{"compound": "hafnium germanate", "space_group": "Pmmn", "method": "B3LYP", "calculated VBM–CBM gap [eV]": 2.97}
{"compound": "β-PbO2", "space_group": "P42/mnm", "system": "+1.6% uniaxial strain along [110]", "method": "PET-OMat-S (machine-learned potential)", "strain energy [meV per atom]": 1.964, "uniaxial normal stress (compression negative) [GPa]": 2.660}
{"compound": "Zn₅Se₂Te₃", "space_group": "I-4m2", "method": "PET-OMAD-S (machine-learned potential)", "volume [Å3/atom]": 25.7}
{"compound": "C11b Hf₂Cu", "method": "RPBE", "density of states within about 0.2 eV of the Fermi energy [states/eV per atom]": 0.492, "mean Fermi velocity ⟨v_F⟩ [10⁵ m/s]": 4.025}
{"compound": "WAg", "space_group": "Pm-3m", "method": "DFT-PBEsol", "volume [Å3/atom]": 16.0}
{"compound": "MgZnO₂", "space_group": "R3m", "system": "+1.5% biaxial strain in (0001), no Poisson relaxation", "method": "MACE-MPA-0 (machine-learned potential)", "remark": "without LO-TO splitting", "ω_max(Γ) [1/cm]": 495}
{"compound": "Pb₂ZnSeTe₂", "space_group": "P-3m1", "method": "DFT-PBE", "lowest zone-center optical phonon frequency (negative if imaginary) [1/cm]": -31.99}
{"compound": "BaCaMg₄Bi₄", "space_group": "P2/m", "method": "DFT-PBE", "CBM effective mass [m₀]": 0.05}
{"compound": "Cd₂SSe", "space_group": "I2₁2₁2₁", "system": "+2% (001) biaxial strain", "method": "DFT (LDA)", "orientationally averaged effective hole mass (harmonic average) [m₀]": 0.124}
{"compound": "OsAl₂", "space_group": "I4/mmm", "system": "+0.8% (001) biaxial strain", "method": "GW (G0W0@PBE)", "calculated lowest direct bandgap [eV]": 1.694}
{"compound": "Mo₂SeS₃", "system": "2D sheet, uniaxially strained by +2.4% along a shortest lattice vector, transverse dimensions unchanged", "method": "DFT-PBE", "calculated VBM–CBM gap [eV]": 1.35}
{"compound": "cubic niobium carbide", "method": "DFT-PBEsol", "remark": "without LO-TO splitting", "ω_max(Γ) [1/cm]": 540, "expt.": "zone-centre TO phonon = 17 THz (zone-centre optical mode, TO and LO not distinguished)"}